Calculated properties

At the PBEsol level, AlGa7N5As3 (P3m1, no. 156) (-1.5% biaxial strain in the (0001) plane) shows a density of states within about 0.4 eV of the Fermi energy of 0.102 states/eV per atom, a strain energy Es of 5.139 meV per atom and an average in-plane stress (tensile positive) of -3.762 GPa.

At the optPBE-vdW level, Ru2Mo2V3TiN4 (C2, no. 5) shows a density of states within about 0.4 eV of the Fermi energy of 0.723 states/eV per atom and a ΔE_mix vs. Imm2 Ti2MoRuN2 and Imm2 V2MoRuN2 of 7.425 meV per atom.

According to LDA, Cu3C (R-3c, no. 167) has a density of states within about 0.4 eV of the Fermi energy of 0.499 states/eV per atom.

According to LDA, Ni6TiSi4 (P-6m2, no. 187) has a density of states within about 0.4 eV of the Fermi energy of 0.524 states/eV per atom.

According to r2SCAN, LaSi2Sb (P4/mmm, no. 123) (remark: doubtful) has a density of states within about 0.4 eV of the Fermi energy of 0.533 states/eV per atom.

According to optB88-vdW, MoTi4ZrN6 (P3m1, no. 156) has a density of states within about 0.4 eV of the Fermi energy of 0.479 states/eV per atom.

According to PBEsol, InGaAl2SbAs3 (Cm) has a density of states within about 0.4 eV of the Fermi energy of 0.423 states/eV per atom and a maximum phonon frequency at Γ (simulation cell) of 268.4 1/cm.

At the LDA level, Au2FeMn3C2 (Pm, no. 6) shows a density of states within about 0.4 eV of the Fermi energy of 0.670 states/eV per atom, a spin polarisation near the Fermi level of -27.02 % and a largest single-site spin moment (m_max) of 2.481 μ_B.

At the PBEsol level, BaSrPd2Si2Ge4 (Amm2) shows a density of states within about 0.4 eV of the Fermi energy of 0.345 states/eV per atom, an arithmetic mean of the Voigt and Reuss shear moduli of 42.06 GPa, a Hill Young's modulus EH of 108.5 GPa, a maximum phonon frequency at Γ (simulation cell) of 309.3 1/cm, a ΔE_mix vs. I4mm BaPdSiGe2 and I4mm SrPdSiGe2 of 1.518 meV per atom and a Poisson's ratio (Hill) of 0.290.

According to WC, Ru6WNbSi4 (I4/mmm, no. 139) (+0.5% uniaxial strain along [001]) has a density of states within about 0.4 eV of the Fermi energy of 0.519 states/eV per atom.

At the PBEsol level, half-Heusler PtDySb shows a density of states within about 0.4 eV of the Fermi energy of 1.980 states/eV per atom, a spin polarisation near the Fermi level of -90.70 % and a largest single-site spin moment (m_max) of 4.802 μ_B.

At the r²SCAN+SOC level, Cu10InSn (C2/m) shows a density of states within about 0.4 eV of the Fermi energy of 0.271 states/eV per atom.

At the r2SCAN level, InAl3V2Hf (Fmm2, no. 42) shows a density of states within about 0.4 eV of the Fermi energy of 0.539 states/eV per atom, a maximum phonon frequency at Γ (simulation cell) of 388.2 1/cm and a ΔE_mix vs. I4/mmm HfV2In4 and I4/mmm HfV2Al4 of 25.10 meV per atom.

According to r²SCAN+rVV10, Ta2VTiO8 (Imm2, no. 44) has a density of states within about 0.4 eV of the Fermi energy of 0.287 states/eV per atom, a spin polarisation near the Fermi level of 87.82 %, a largest single-site spin moment (m_max) of 1.935 μ_B and a ΔE_mix vs. I41md TiTaO4 and I41md VTaO4 of -9.114 meV per atom.

At the PBEsol level, La3Zn2Al (P4/mmm) shows a density of states within about 0.4 eV of the Fermi energy of 0.874 states/eV per atom and a maximum phonon frequency at Γ (simulation cell) of 223.9 1/cm.

At the r2SCAN level, HfTiSe4 (Pmn21) (on the lattice of HfTiS4) shows a density of states within about 0.4 eV of the Fermi energy of 0.229 states/eV per atom.

According to PBEsol, MgZnTe2 (P-31m) has a density of states within about 0.4 eV of the Fermi energy of 0.249 states/eV per atom.

At the SCAN+rVV10 level, ordered Ba0.5Sr0.5Mg2AuAg (Amm2, no. 38) shows a density of states within about 0.4 eV of the Fermi energy of 0.494 states/eV per atom and a ΔE_mix vs. I4mm BaMg2AuAg and I4mm SrMg2AuAg of 4.807 meV per atom.

At the optB86b-vdW level, WPt2Ni (P4/mmm) shows a density of states within about 0.4 eV of the Fermi energy of 1.304 states/eV per atom, a spin polarisation near the Fermi level of 6.39 % and a largest single-site spin moment (m_max) of 0.462 μ_B.

At the r²SCAN+D3(BJ)-ATM+SOC level, AlB2-type tungsten diboride shows a density of states within about 0.4 eV of the Fermi energy of 0.416 states/eV per atom.

At the HSE06 level, ordered FeRh3Al1.5Ga0.5 (I4mm, no. 107) shows a density of states within about 0.4 eV of the Fermi energy of 0.252 states/eV per atom, a spin polarisation near the Fermi level of -35.55 %, a largest single-site spin moment (m_max) of 3.695 μ_B and a ΔE_mix vs. P4/mmm FeRh3Al2 and P4/mmm FeRh3Ga2 of 0.271 meV per atom.

At the HSE06 level, RhLaC2 (Amm2, no. 38) shows a density of states within about 0.4 eV of the Fermi energy of 0.083 states/eV per atom.

According to r²SCAN+rVV10+SOC, In3Nb2HfTi6 (Cmmm, no. 65) has a density of states within about 0.4 eV of the Fermi energy of 1.075 states/eV per atom.

According to optB86b-vdW, Pt2Ir2Ba4C3N (Fmmm, no. 69) has a density of states within about 0.4 eV of the Fermi energy of 0.412 states/eV per atom.

According to MS1, Si3Sb4 (Fd-3m) has a density of states within about 0.4 eV of the Fermi energy of 0.579 states/eV per atom.

At the r²SCAN+SOC level, Ti3S3Se2Te (Cm, no. 8) shows a density of states within about 0.4 eV of the Fermi energy of 0.343 states/eV per atom.

According to r2SCAN, PtV (P4/nmm, no. 129) has a density of states within about 0.4 eV of the Fermi energy of 0.836 states/eV per atom and a maximum phonon frequency at Γ (simulation cell) of 283.7 1/cm.

At the mBEEF level, BiGa4Sb3 (P-43m, no. 215) shows a density of states within about 0.4 eV of the Fermi energy of 0.046 states/eV per atom and a ΔE_mix vs. F-43m GaSb and F-43m GaBi of -4.408 meV per atom.

According to PBEsol, Mg6TlGaN (F-43m) has a density of states within about 0.4 eV of the Fermi energy of 0.393 states/eV per atom, a maximum phonon frequency at Γ (simulation cell) of 450.6 1/cm, a ΔE_mix vs. Fm-3m Mg6Tl2N and Fm-3m Mg6Ga2N of 5.539 meV per atom, an arithmetic mean of the Voigt and Reuss shear moduli of 28.14 GPa, a Hill Young's modulus EH of 71.92 GPa and a Poisson's ratio (Hill) of 0.278.

At the LDA level, SrMgCdSn2 (F222) shows a density of states within about 0.4 eV of the Fermi energy of 0.382 states/eV per atom.

According to TPSS, Ni3RuSi8 (Pm-3m, no. 221) (+2.4% biaxial strain in the (001) plane, other dimensions held) has a density of states within about 0.4 eV of the Fermi energy of 0.251 states/eV per atom.

At the optB88-vdW level, GeSi5C5Sn (P3m1, no. 156) (at 10 GPa) shows a density of states within about 0.4 eV of the Fermi energy of 0.109 states/eV per atom.